Calculated properties

formula  space group  system  method  result
Fe(SeO₃)₂  P2₁/c  -  r2SCAN+U  minimum selenium–oxygen bond distance d_min 1.68 Å; minimum iron–oxygen bond distance d_min 1.89 Å
CuInHfS₄  Imma  -  r²SCAN  m_e* 0.38 m_0
Ti₆BeSb₂  P6̄2m  121Sb Mössbauer effect  r²SCAN  δ(Sb) relative to InSb 2.08 mm/s; e²qQ for Sb -3.04 mm/s; V_zz at the Sb nucleus 6.93 ×10²¹ V/m²; asymmetry parameter of the electric field gradient at Sb 0.00
CaCoZn  Cm  -  r²SCAN  bulk modulus 60 GPa